Within ωB97M-V//ωB97X-D3(BJ), the gas-phase dissociation SiCl(NMe2)2⁺ → Si(NMe2)2 + Cl⁺ (remark: not checked against measurements) is found to have a dissociation energy at 0 K of 10.12 eV.
interstitial hydrogen in amorphous indium gallium zinc oxide (In:Ga:Zn = 3:2:1) (174-atom model no. 2, E_F = E_CBM, chemical potential from ½H2) was studied in HSE06 (remark: a learned potential made the glass; not checked against measurements; includes a lasting rearrangement of the glass), where its formation energy at the most stable site (charge -1, as a hydroxyl beside two trapped electrons) equals -0.43 eV.
gaseous [InI3]2 (name: indium triiodide dimer) was studied in binary-encounter-Bethe (BEB) theory on Hartree-Fock orbitals with an ωB97M-V threshold (remark: not checked against measurements), where its total electron-impact ionization cross section at 10 eV equals 0.189 Å², its total electron-impact ionization cross section at 12 eV equals 2.95 Å², its total electron-impact ionization cross section at 15 eV equals 9.80 Å², its total electron-impact ionization cross section at 20 eV equals 19.1 Å², its total electron-impact ionization cross section at 30 eV equals 29.1 Å² and its total electron-impact ionization cross section at 50 eV equals 35.4 Å².
gaseous Zr(OiPr) (name: isopropoxozirconium) was studied in ωB97M-V//ωB97X-D3(BJ), where its ground-state spin multiplicity equals 2.
scission of surface-bound CHCC into surface-bound CH and C2 on Mo(321) was studied in optB88-vdW//rev-vdW-DF2 (remark: the same calculation in rev-vdW-DF2 missed its lab check), where its activation barrier from the adsorbed reactant equals 0.90 eV.
the aqueous oxidation of the Ge-Si bond of Ge(OH)2F-SiH3 (a cluster model of SiGe) by HO2⁻ (3 further explicit waters, etchant at 1 mol/L, multistep oxidation) was studied in ωB97M-V/SMD//B3LYP-D4 (remark: this method missed its lab check; no saddle was found, so a constrained structure stands in for it), where its Gibbs energy of the first transition state relative to the separated reactants (Ge-O forms, 25 °C) equals 18.8 kJ/mol.
Within rev-vdW-DF2, H2(ad) on a Ru(10-15) slab preloaded with 2.4 C5H4Et groups per nm² (1.69 nm² of surface per periodic cell) (remark: it may split as it lands) is found to have a net Bader charge on the adsorbate of -0.08 e, a work function change on adsorption of -0.03 eV and a highest harmonic wavenumber of the adsorbate of 2241 cm-1.
Within r2SCAN+rVV10, SiH4 on the unhydroxylated clean wz-ZnO(10-10) surface (non-dissociative adsorption, θ = 0.75 nm⁻²) (remark: not checked against measurements; at best metastable, as a reacted form is lower in r2SCAN+rVV10) is found to have an adsorption energy (negative if bound) of -0.53 eV.